According to revPBE, the (100) surface of TiWNi4 [C2/m] (11.6 Å film) has a N(E) within ~0.2 eV of E_F of 0.914 states/eV per atom.
At the r²SCAN+rVV10 level, Bi_Se (6-fold site) in a sheet of Sb4SSe2Te3 (1/4 substitution) (remark: doubtful) shows a workfunction of 5.30 eV.
According to PBEsol, N_C in monoclinic Si2CO6 [C2] (1/6 substitution) has a net magnetic moment of the simulation cell (spin only) of 1 μB and a maximum spin magnetic moment on a single atom of 0.221 μB.
At the PET-OMat-S (machine-learned potential) level, tetragonal NiLaSi(110) surface [I4_1md] (4.4-Å-thick slab) shows a surface formation energy of 1.06 J/m².
According to PBEsol, monoclinic SnGe3O8 [C2/m] has a mean bond length at the Ge site for 6-fold coordination of 1.910 Å.
According to PBE, a (110)-oriented film of RuSc (around 9 angstroms thick, outermost scandium swapped out for titanium) has a workfunction of 4.38 eV.
According to MACE-MPA-0 (machine-learned potential), the (0001) surface of hexagonal Na3Bi [P63/mmc] (19.2 Å film) has a surface formation energy of 0.21 J/m².
At the PBEsol level, TiWSi4 [F222] shows an a-axis length of 4.649 Å, a lattice parameter b of 8.195 Å, a length of lattice vector c of 8.528 Å, a theoretical density of 7.033 g/cm3, an average nearest-neighbour interatomic distance of 2.503 Å and a shortest interatomic distance of 2.481 Å.
According to PBE, ZrNb2C3 [Immm] has a theoretical density of 7.345 g/cm3, an average nearest-neighbour interatomic distance of 2.258 Å, an a-axis length of 3.217 Å, a lattice parameter b of 4.558 Å, a length of lattice vector c of 9.654 Å and a mean bond length at the Zr site for 6-fold coordination of 2.298 Å.
According to PBE, monoclinic ZrO2(010) surface [P2_1/c] (7.8-Å-thick slab) (remark: doubtful: it includes the strain energy of another functional's geometry) has a surface formation energy of 2.27 J/m². In experiments on ZrO2 (monoclinic, P21/c), the mean surface energy is 1.9 J/m² (surface enthalpy, derived from calorimetric data).
According to r2SCAN, cubic InPd3 [Pm-3m] (remark: doubtful) has a N(E) within ~0.4 eV of E_F of 0.628 states/eV per atom.
According to PBE, Sn_In in orthorhombic InScYN3 [Imm2] (1/9 substitution) has a ΔE_sub of 0.84 eV.
At the rSCAN level, orthorhombic W2MoNbSe8 [Pmm2] shows a N(E) within ~0.4 eV of E_F of 0.236 states/eV per atom.
At the PBEsol level, Ir_Pt (next to 4 Co and 8 Cu) in tetragonal Cu3Pt2Co3 [P4mm] (with 25% iridium) shows a N(E) within ~0.4 eV of E_F of 0.921 states/eV per atom, a degree of spin polarisation around E_F of -45.10 %, a net magnetic moment of the simulation cell (spin only) of 12.11 μB and a maximum spin magnetic moment on a single atom of 1.749 μB.
At the optB88-vdW level, Cl_N (next to 1 Ti and 5 Zr) in tetragonal Ti2Zr2HfN5 [I4/mmm] (with 10% chlorine) shows a N(E) within ~0.4 eV of E_F of 0.423 states/eV per atom.
According to SevenNet-l3i5 (machine-learned potential), tetragonal Y2AsPO8 [I-4m2] has a formation energy per atom of -2.69 eV/atom.
According to PBEsol, rhombohedral Zn4CdS5(11-20) surface [R3m] (5.8-Å-thick slab) has an electron affinity (EA) of 3.70 eV.
At the r²SCAN+D3(BJ) level, the (001) facet of monteponite (CdO) (7.1-Å-thick slab) (remark: doubtful: it includes the strain energy of another functional's geometry) shows a surface formation energy of 0.98 J/m². When CdO (Fm-3m) is measured, the mean surface energy is 0.5 J/m² (rough surface enthalpy from heat of dissolution of powder, heat of solution calorimetry).
According to PBE, epsilon-TiO(10-10) surface (7.1-Å-thick slab) has a N(E) within ~0.2 eV of E_F of 0.706 states/eV per atom.
According to PBEsol, rhombohedral HgCdSTe(11-20) surface [R3m] (6.5-Å-thick slab) has a surface formation energy of 0.23 J/m².
At the PBEsol level, Sb_Si in cubic SrSi2 (1/16 substitution) shows an a-axis length of 6.558 Å, an average nearest-neighbor distance at the 3-coordinate dopant site of 2.661 Å and an atomic volume change ΔΩ/Ω_0 of 3.203 %.
According to PBE, the (001) surface of FeB-type TiSi [Pnma] (7.4 Å film) has a workfunction of 4.06 eV.
At the PBEsol level, tetragonal CdHgTe2 [I-42d] shows an atomic volume of 34.3 A^3/atom.
At the PBE level, orthorhombic HfTiCrN3 [Imm2] shows a N(E) within ~0.4 eV of E_F of 0.377 states/eV per atom, a degree of spin polarisation around E_F of -14.07 % and a maximum spin magnetic moment on a single atom of 2.071 μB.
At the SevenNet-l3i5 (machine-learned potential) level, anti-CdCl2-type Cs2O(11-20) surface [R-3m] (10.3-Å-thick slab) shows a surface formation energy of 0.24 J/m².
According to PET-OMAD-S (machine-learned potential), cubic Cd4Au3AgSb4 [P-43m] has a modulus of rigidity (Hill average) of 12.28 GPa, a polycrystalline Young's modulus (Hill) of 34.95 GPa, an ω_max(Γ) of the simulation cell of 147.4 cm-1, a Poisson's ratio (Voigt–Reuss–Hill average) of 0.423, a longitudinal sound speed in the polycrystalline material of 3.093 km s⁻¹ and a transverse elastic wave velocity in the polycrystal of 1.128 km s⁻¹.
At the PW91 level, C54 TiSi2(001) surface [Fddd] (8.5-Å-thick slab) (remark: doubtful: it includes the strain energy of another functional's geometry) shows a surface formation energy of 1.83 J/m².
At the PBEsol level, NiAs-type PbPt(10-10) surface (3.7-Å-thick slab) shows a surface formation energy of 0.83 J/m².
According to r2SCAN, orthorhombic AlGaIn3P5(010) surface [Imm2] (6.0-Å-thick slab) has an electron affinity (EA) of 4.87 eV.
At the PET-OMat-S+D3(BJ) (machine-learned potential) level, a sheet of InGaSSe [R3m] (3 layers) shows a cleavage energy of 0.31 J/m².
At the LDA level, the (001) facet of stolzite (WPbO4) (12.3-Å-thick slab) shows a VBM depth below vacuum of 7.67 eV.
At the PET-MAD-S 1.6 (machine-learned potential) level, cubic SrF2(311) surface [Fm-3m] (5.3-Å-thick slab) shows a surface formation energy of 1.08 J/m². Experimentally, SrF2 (fluorite, Fm-3m) has a surface energy of 0.42 J/m² (controlled cleavage).